r²SCAN+rVV10 predicts that a 3-atom Mo cluster on bare NiAl(110) (lowest form found, unreacted with the surface) (remark: this method missed its lab check; rests on an intact structure that is metastable against reacting with the surface) has a binding energy per atom against isolated adatoms (positive if bound) of 1.18 eV, an energy to detach one atom as an isolated adatom of 1.76 eV, an energy per atom relative to the bulk metal of 1.98 eV and a binding energy per atom against free atoms (positive if bound) of 4.01 eV.
HSE06 + Boltzmann transport with a constant mean free path predicts that Laves phase Mg2Cu3Si (structure optimized with r2SCAN) (remark: the same calculation in r2SCAN missed its lab check; so anisotropic that a polycrystal's value can lie far from the mean) has an apparent carrier density from the size of the mean Hall coefficient at 295 K of 4.70 ×10²² cm⁻³ and a Hall mobility at 295 K per nm of mean free path of 0.883 cm²/(V s).
HSE predicts that As_N in wurtzite gallium nitride [P6_3mc] (charge +1, spin 1/2, about C1 symmetry, nucleus: Ga with 3 N at 1.90 to 1.91 Å and 1 As at 2.36 Å, 2.36 Å from the atom with the most spin) has a quadrupole coupling eQVzz/h of ⁶⁹Ga of 49.3 MHz, a field-gradient asymmetry η of 0.14, a net spin on the atom (in its Voronoi cell) of 0.074 electrons, a net s spin on the atom (in its PAW sphere) of -0.004 electrons, a net p spin on the atom (in its PAW sphere) of 0.041 electrons and a net d spin on the atom (in its PAW sphere) of 0.020 electrons.
ωB97M-V//ωB97X-D3(BJ) predicts that gaseous FNO (name: nitrosyl fluoride) has a ground-state spin multiplicity of 1.